Within r2SCAN, La2Y2Lu2O9 in P3m1 is found to have a CBM effective mass of 1.95 m0.